Simulation summary

When CdO [Fm-3m] is calculated with PET-OMAD-S (machine-learned potential), the Hill-averaged shear modulus GH is 48.96 GPa, the aggregate Young's modulus Y (VRH) is 131.4 GPa, the C11 is 205.5 GPa, the C12 is 104.8 GPa, the C44 is 48.08 GPa and the Poisson's ratio (Voigt–Reuss–Hill average) is 0.342.
When SrCu3O4 [Cmmm] is calculated with MACE-MPA-0 (machine-learned potential), the Hill-averaged shear modulus GH is 32.18 GPa, the aggregate Young's modulus Y (VRH) is 84.31 GPa, the Poisson's ratio (Voigt–Reuss–Hill average) is 0.310, the longitudinal wave speed cL in a polycrystal is 4.772 km/s, the transverse elastic wave velocity in the polycrystal is 2.504 km/s and the Debye temperature from elastic wave velocities is 347.2 K.
We ran SevenNet-0 (machine-learned potential) on Sr3In4O9 [R3, #146] and found that its Hill-averaged shear modulus GH is 41.39 GPa, its aggregate Young's modulus Y (VRH) is 111.1 GPa, its C11 is 190.2 GPa, its C12 is 101.1 GPa, its C13 is 65.05 GPa and its C33 is 209.3 GPa.
When CdHg4Se5 [I-4, #82] is calculated with GGA-PBEsol, the Hill-averaged shear modulus GH is 14.56 GPa, the aggregate Young's modulus Y (VRH) is 39.91 GPa, the C11 is 67.15 GPa, the C12 is 41.27 GPa, the C13 is 46.43 GPa and the C33 is 61.91 GPa.
We ran GGA-PBEsol on RbKTe5 [Cm, #8] and found that its Hill-averaged shear modulus GH is 8.70 GPa, its aggregate Young's modulus Y (VRH) is 22.73 GPa, its Poisson's ratio (Voigt–Reuss–Hill average) is 0.306, its longitudinal wave speed cL in a polycrystal is 2.520 km/s, its transverse elastic wave velocity in the polycrystal is 1.332 km/s and its Debye temperature from elastic wave velocities is 133.2 K.
When NbMo [Cmm2] is calculated with PET-OMAD-S (machine-learned potential), the Hill-averaged shear modulus GH is 59.21 GPa, the aggregate Young's modulus Y (VRH) is 161.6 GPa, the Poisson's ratio (Voigt–Reuss–Hill average) is 0.365, the longitudinal wave speed cL in a polycrystal is 5.383 km/s, the transverse elastic wave velocity in the polycrystal is 2.484 km/s and the Debye temperature from elastic wave velocities is 328.3 K. Experiment gives Nb0.5Mo0.5 (alloy, bcc, Im-3m) a Debye temperature of 380 K (calorimetric).
We ran PET-OMat-S (machine-learned potential) on SrCaSn2TeS3 [Pm, #6] and found that its Hill-averaged shear modulus GH is 17.29 GPa, its aggregate Young's modulus Y (VRH) is 43.09 GPa, its highest phonon frequency at q = 0 for the cell used in the calculation is 236.1 cm⁻¹, its alloy formation enthalpy from the P2/m parent compounds SrCaSn2Te4 and SrCaSn2S4 is 30.28 meV per atom, its Poisson's ratio (Voigt–Reuss–Hill average) is 0.246 and its longitudinal wave speed cL in a polycrystal is 3.488 km/s.
We ran PET-OMat-S+D3(BJ) (machine-learned potential) on WMoSe2S2 [P1, #1] and found that its Hill-averaged shear modulus GH is 36.59 GPa, its aggregate Young's modulus Y (VRH) is 90.15 GPa, its highest phonon frequency at q = 0 for the cell used in the calculation is 422.6 cm⁻¹, its alloy formation enthalpy from the Cm parent compounds WMoSe4 and WMoS4 is -4.136 meV per atom and its Poisson's ratio (Voigt–Reuss–Hill average) is 0.232.